Compound  Symmetry  Case  Method  Remark  Result
Ir  Fm-3m  randomly distributed H interstitials, concentration of 2.9 per 100 host sites, no thermal vibrations, isotropic average  LDA + Kubo-Greenwood on PBEsol geometries  not checked against measurements; the extrapolation to zero broadening is over 20% unsure; spin-orbit coupling, which is left out, would probably raise it  residual (zero-temperature) resistivity 0.69 μΩ-cm; specific residual resistivity of the defects ρ0/c 0.24 μΩ cm per % of sites
polar orthorhombic (Pca21) HfO2 with Ti on 6.25% of the cation sites  -  epitaxially strained to the (111) plane of the polar phase at -1% biaxial strain, in its own lowest-energy orientation, single Hf30Ti2O64 SQS  LDA  not checked against measurements  energy relative to the polar orthorhombic Pca2_1 film 0.0 meV per formula unit
AlNi  Pm-3m  free-standing (110) slab, 1.21 nm thick,, 6 ML, T = 300 K, I ∥ [001]  r²SCAN  not checked against measurements  ballistic conductance divided by width (Gb/W) 15.6 G₀/nm; conductance per unit cross-section in the ballistic limit 0.997 ×10¹⁵ S/m²; ballistic conductance per unit area relative to bulk 1.01; CRTA conductivity divided by the bulk value at identical τ 0.863
Ru(EtCp)2 adsorbed on Ru(0001), with a full layer of H in fcc hollows  -  molecular adsorbate, areal density 0.99 nm⁻²  r2SCAN+rVV10  -  shortest nonbonded H···Ru distance between adsorbate H and surface Ru 2.90 Å
a free-standing (001) film of 6 cation layers cut from antipolar orthorhombic (Pbca) HfO2  -  indexed on a 10.0 × 5.2 × 5.0 Å cell, at +3% biaxial strain, bare  LDA on r2SCAN+rVV10 geometries  not checked against measurements  γ_surf (mean of both faces, relative to the equally strained crystal) 1.92 J m⁻²; total energy referenced to the zero-strain bulk monoclinic phase (space group P21/c) 711.8 meV per cation; relative energy of the identically strained bulk counterpart (unstrained monoclinic P21/c bulk taken as zero) 159.5 meV per cation; abs(E_vac(top face) − E_vac(bottom face)) 0.00 eV
N atom transfer from adsorbed CH2C(C)N to the Al-terminated Al3Ta(110) surface, leaving CH2CC*  -  -  rev-vdW-DF2  this method missed its lab check  activation barrier relative to the adsorbed reactant 1.40 eV
amorphous InGaZnO_x (In/Ga/Zn molar ratio 2/3/1)  -  O vacancy (charge +1; the missing O was bonded to 2 In and 1 Ga; nearest metals In at 2.3 Å, In at 2.4 Å, Ga at 2.9 Å, In at 3.0 Å and Zn at 3.4 Å)  LAK on r2SCAN geometries  not checked against measurements; a learned potential made the glass; it may ionize in a larger cell; this form is never the stable one in HSE06  rms width of the whole ESR spectrum from In, Ga and H hyperfine coupling 621.6 mT; RMS field spread σB of the whole In, Ga and H EPR hyperfine pattern about its center of gravity (largest single-nucleus contribution excluded) 32.8 mT; participation ratio P of the spin distribution (~170-atom cell, whole cell = 1) 0.035
intermediate in the homogeneous gas-phase conversion of SiH3N(CH3)2 and HI into SiH3I and HN(CH3)2 via protolysis  -  singlet state, with the old Si-N and the new H-N as its only reacting bonds  PW6B95-D3(BJ)//ωB97X-D3(BJ)  not checked against measurements  relative enthalpy at 298 K (vs. separated reactants) -34.6 kJ/mol
Mg-doped wurtzite ZnO with Mg on 16.7% of cation sites  -  (0001) layer biaxially strained by -2%, one Zn40Mg8O48 quasirandom cell, no configurational averaging  GGA-PBEsol  not checked against measurements  cell length a 3.172 Å; c-axis lattice parameter 5.302 Å
zinc-blende InP  F-43m  F on P's site, neutral, F relaxed off the site, like an interstitial beside a vacancy, 1e20 defects/cm³  HSE06 (partly with r2SCAN force constants) + T-matrix and Boltzmann transport  the same calculation in r2SCAN missed its lab check; rough, as an atom is too loosely held to be harmonic  phonon thermal conductivity kph at 300 K for a Casimir length of 20 nm 3.19 W/(m·K); phonon thermal conductivity kph at 300 K for a Casimir length of 100 nm 5.56 W/(m·K); phonon thermal conductivity kph at 300 K for a Casimir length of 1000 nm 8.89 W/(m·K)
amorphous InGaZnO4 with a low mass density of 5.24 g cm⁻³  -  Ga atom (neighbours O at 1.85, 1.92, 1.99 and 2.00 Å; H at 1.65 Å; nearest metal In at 3.08 Å; 1.65 Å from the defect) at interstitial H (charge -1; as H on metal; nearest metals Ga at 1.6 Å, In at 2.0 Å, Ga at 2.9 Å, Ga at 3.1 Å and Ga at 3.1 Å)  r2SCAN ΔSCF  not checked against measurements; a learned potential made the glass; usually not the lowest form at this charge; without the cell's charged background, about 0.2 eV higher per unit of positive charge  core-electron binding energy shift ΔCEBE of Ga 2p from the Ga mean in the defect-free film -0.14 eV
amorphous Al2O3 with 7.2 OH per nm²  -  etch step *Al + *OH + HF(g) + H2O(g) → *Al-F + H2O(g) + H2O(g) (HF turning OH into H2O, with H2O as the proton's relay), 1.11 nm² cell  transition-state theory on RPBE//r2SCAN+rVV10  not checked against measurements; a lower path may exist; one patch of a glass that a learned potential made; the products lie above the transition state; the surface is metastable, as it has a lower form  log10 k_ads→TS (s⁻¹) at 25 °C, adsorbed state as reactant 5.8; log10 k_ads→TS (s⁻¹) at 250 °C, adsorbed state as reactant 8.7; log10 k_ads→TS (s⁻¹) at 600 °C, adsorbed state as reactant 10.2
wurtzite ZnO with Mg on 50% of the cation sites, with the dopants confined to every second basal plane  -  stress-free, Zn24Mg24O48 cell  LDA  the same calculation in r2SCAN+rVV10 missed its lab check  optical dielectric constant normal to the c-axis 3.78; out-of-plane optical dielectric constant (parallel to c) 3.74
substitutional Al on the Zr site in amorphous Cu50Zr50  -  avg. over sites  RPBE on r2SCAN geometries  not checked against measurements; a learned potential made the glass; only 1 site gave a value  substitution energy relative to bulk Al and bulk Zr -0.42 eV
isolated B⁰–Sc⁰ atom pair  -  ΔE = E_pair − ΣE_atom, lowest electronic state identified  scalar-relativistic Hartree-Fock  not checked against measurements  interatomic potential at 0.1 Å 7858.9 eV; interatomic potential at 0.125 Å 5534.7 eV; interatomic potential at 0.15 Å 4102.3 eV; interatomic potential at 0.2 Å 2459.0 eV; interatomic potential at 0.25 Å 1565.7 eV; interatomic potential at 0.3 Å 1039.9 eV
gas-phase silyl group transfer between TiF4 and SiH4 producing Ti(SiH3)F3 and HF  -  -  ωB97M-V//ωB97X-D3(BJ)  not checked against measurements  ΔrH(298 K) 191.2 kJ/mol; reaction free energy ΔG at 100 °C and 1 bar 182.0 kJ/mol; reaction free energy ΔG at 200 °C and 1 bar 179.7 kJ/mol; reaction free energy ΔG at 300 °C and 1 bar 177.1 kJ/mol; reaction free energy ΔG at 400 °C and 1 bar 174.5 kJ/mol
Si  -  Au_i, spin-polarized, total moment 0 μB at charge state +1 and 1 μB at charge state 0  HSE06  one charge is never the lowest (negative U); one vibration describes it poorly; such values missed their lab check  Huang–Rhys factor on the q = +1 potential energy surface, starting from the q = 0 structure 20; effective harmonic phonon energy of the q = +1 potential energy curve in the +1/0 configuration coordinate diagram 6 meV; effective harmonic phonon energy of the q = 0 potential energy curve in the +1/0 configuration coordinate diagram 8 meV
the gas-phase dissociative electron attachment e⁻ + SeCl(NMe2) → SeCl + NMe2⁻  -  -  B2GP-PLYP-D3(BJ)//ωB97X-D3(BJ)  not checked against measurements  thermochemical onset at 0 K 1.90 eV
coherent rutile TiO2/GeO2 multilayer with periodic (100) stacking  -  period: 3 + 1 cation planes, stress: zero, space group: P2/m  HSE06 on r2SCAN+rVV10 geometries  not checked against measurements  calculated band gap 3.22 eV
a-Si3N4 surface at coverages of 4.3 nm⁻² for NH2 and 4.3 nm⁻² for NH  -  Hf atom (in Br3Hf; bonded to 3 Br, and to 2 N of the surface) of reacted HfBr4 (split into Br3Hf (on N) and Br (on Si)), surface coverage 0.86 nm⁻²  PBEsol ΔSCF on r2SCAN+rVV10 geometries  not checked against measurements; one small patch, and a learned potential made the glass; the surface is metastable, as it has a lower form; other products may be lower; less sure, as electrons probably drifted into a level that the hole pulls down; less sure for a transition metal in a compound  Hf 4f7/2 core-level shift with respect to Hf bound to 4 Br atoms in gaseous HfBr4 -2.89 eV
gas-phase electron-impact dissociative ionization CoF(OH) + e⁻ → F⁺ + Co(OH) + 2e⁻  -  -  ωB97M-V//ωB97X-D3(BJ)  not checked against measurements; spin-contaminated  thermochemical onset at 0 K 22.75 eV
L12 Ni3Ge  Pm-3m  r2SCAN structure  HSE06 + Boltzmann transport with a constant relaxation time  the same calculation in r2SCAN missed its lab check on Hall coefficients for a constant mean free path; the mean Hall coefficient's sign depends on the scattering that is assumed  ordinary RH (295 K, B → 0) -18.1 ×10⁻¹⁰ m³/C
aqueous conversion of [Ti(C6H5O7)(OH)(H2O)2] (distorted octahedral, singlet, ligand bound by 1 alcohol O and 2 carboxyl O, protonated at carboxyl O) to [Ti(C6H6O7)(OH)2(H2O)2] (octahedral, singlet, ligand bound by 1 alcohol O and 1 carboxyl O, protonated at carboxyl O ×2)  -  balanced by liquid water; ligand, in any protonation state: citrate  ωB97M-V/SMD//B3LYP-D4 with no outer waters  not checked against measurements  standard-state Gibbs free energy change (25 °C) 18.7 kJ/mol
bare platinum(111)  -  HfCl4 adsorbed on a full inhibitor layer of bis(dimethylamino)dimethylsilane (bound by SiMe2(NMe2)2 → SiC6H17N2* + ½ H2; 1.2 per nm²), A = 1.67 nm², P = 10 Pa  transition-state theory on r2SCAN+rVV10  not checked against measurements; with estimated vibrations  common logarithm of the fraction of sites occupied by the intact molecule at equilibrium at 250 °C, disregarding reactions 0.0
bare copper(111)  -  TaCl5 adsorbed on a full inhibitor layer of butanethiol (bound by BuSH → C4H9S* + ½ H2; 6.1 per nm²), cell footprint 1.48 nm²  rev-vdW-DF2//r2SCAN+rVV10  not checked against measurements  non-dissociative adsorption energy (negative if bound) -0.47 eV
Mo3NiB3  Cmcm  r2SCAN structure, axes a < b < c  GGA-PBEsol  -  G/A (ballistic) across (001) 0.494 ×10¹⁵ S/m²; G/A (ballistic) across (100) 0.489 ×10¹⁵ S/m²; G/A (ballistic) across (010) 0.530 ×10¹⁵ S/m²; G/A (ballistic) across (110) 0.503 ×10¹⁵ S/m²; G/A (ballistic) across (101) 0.490 ×10¹⁵ S/m²; G/A (ballistic) across (011) 0.539 ×10¹⁵ S/m²
CH3O on Mo(111)  -  1.2 nm² of surface per periodic cell  rev-vdW-DF2  -  work function for an areal density of 0.8 adsorbates per nm² 3.98 eV; average Bader charge per adsorbate at a coverage of 0.8 nm⁻² -0.64 e; work function for an areal density of 3.3 adsorbates per nm² 3.34 eV; average Bader charge per adsorbate at a coverage of 3.3 nm⁻² -0.65 e; work function for an areal density of 5.8 adsorbates per nm² 2.86 eV; average Bader charge per adsorbate at a coverage of 5.8 nm⁻² -0.65 e
amorphous SiO2 with 4.1 OH/nm²  -  reaction O-H* + Ru(dmpd)2 → O-Ru(dmpd)* + Hdmpd (Ru(dmpd)2 = bis(2,4-dimethylpentadienyl)ruthenium), cell footprint 1.45 nm²  r2SCAN+rVV10  this method missed its lab check on barriers; a higher saddle may lie on the way; a lower path may exist; one patch of a glass that a learned potential made; the saddle may be that of another motion; the slab has a lower form  activation barrier from the adsorbed state 1.38 eV; ΔETS (vs. separated reactants) 0.10 eV
gaseous WCl4(OH)⁻  -  triplet, anion of: tetrachloro(hydroxo)tungsten  ωB97X-D3(BJ)  -  widest Cl–W–O angle 119 °
GaN:Zn,Nb (33.3 and 16.7 cat%, respectively), layered hexagonal structure with the layers fixed flat  -  no applied stress, one SQS realization with cell contents Ga24Zn16Nb8N48  HSE06 on r2SCAN+rVV10 geometries  not checked against measurements  ΔE relative to wurtzite 215.2 meV per formula unit
the reaction SiBr3I* → SiBr3* + I* on Si-terminated TiSi(210) (axes b < c < a)  -  -  RPBE//rev-vdW-DF2  not checked against measurements  ΔE_rxn (species adsorbed separately) -1.36 eV
aqueous [Ir(NH3)5(H2O)]⁴⁺  -  octahedral, doublet  ωB97M-V/SMD//B3LYP-D4 with no outer waters  -  q_IAO(Ir) 1.63 e; IAO group charge q(NH₃), mean per ammine ligand 0.40 e; net IAO charge on the coordinated water molecule 0.36 e; maximum hydrogen IAO charge 0.486 e; Ir atomic spin density 0.92